Computed values

Task: estimate the r2SCAN+D3(BJ) result for BaCO3 [C2/m].
Answer: formation energy from the elements -2.47 eV atom⁻¹
Experiment gives BaCO3 (witherite, Pnma) a formation enthalpy of -1219 kJ/mol (298 K).

Task: estimate the r2SCAN+rVV10+SOC result for Ge1 In2 Mg1 N4 [I-42m].
Answer: formation energy from the elements -0.43 eV atom⁻¹

Task: estimate the MACE-MPA-0 (machine-learned potential) result for BaRuAs [P4/nmm].
Answer: formation energy from the elements -0.66 eV atom⁻¹

Q: What does r2SCAN+SOC give for Hg2 Na2 Se1 Te1 [C2/m]?
A: The formation energy from the elements is -0.66 eV atom⁻¹.

Q: What does SOGGA11 give for Fr2 I6 In1 Sc1 [Fm-3m]?
A: The formation energy from the elements is -1.15 eV atom⁻¹.

Task: estimate the HSE06+D3(BJ) result for Bi2 O1 Se2 [C2/m].
Answer: formation energy from the elements -0.65 eV atom⁻¹

Task: estimate the LDA result for Ag2 Ge1 S2 Te2 Zn1 [Fmm2] (remark: doubtful: it includes the strain energy of another functional's geometry).
Answer: formation energy from the elements -0.19 eV atom⁻¹

Task: estimate the PBEsol result for TeSe5 [C2].
Answer: formation energy from the elements 0.00 eV atom⁻¹

Q: What does HSE06 give for S2 Sb2 Sn1 Te2 [R3m] (remark: doubtful: it includes the strain energy of another functional's geometry)?
A: The formation energy from the elements is -0.17 eV atom⁻¹.

Q: What does r²SCAN give for Cu1 P1 Se1 [Pmn21]?
A: The formation energy from the elements is -0.03 eV atom⁻¹.

Task: estimate the SevenNet-0 (machine-learned potential) result for K2ThSnS4 [P2/m].
Answer: formation energy from the elements -1.37 eV atom⁻¹

Q: What does LDA give for Zr2PdAg3In2 [P-4m2] (remark: doubtful: it includes the strain energy of another functional's geometry)?
A: The formation energy from the elements is -0.35 eV atom⁻¹.

Task: estimate the HSE06 result for Ru1 Si2 Zr2 [P4/mbm] (remark: doubtful: it includes the strain energy of another functional's geometry).
Answer: formation energy from the elements -1.06 eV atom⁻¹

Task: estimate the r2SCAN+rVV10 result for Ga3 N5 Sc2 [Imm2].
Answer: formation energy from the elements -1.13 eV atom⁻¹

Q: What does LAK give for SnN2 [Pa-3] (remark: doubtful: it includes the strain energy of another functional's geometry)?
A: The formation energy from the elements is 0.34 eV atom⁻¹.

Q: What does PET-OMAD-S (machine-learned potential) give for YB2 (yttrium diboride) [I4/mmm]?
A: The formation energy from the elements is 0.35 eV atom⁻¹.